According to DFT-PBEsol, As_{O} (site 1 of 3) in α-LaB3O6 (1 in every 36 substituted) has an energy of substitution of 7.89 eV.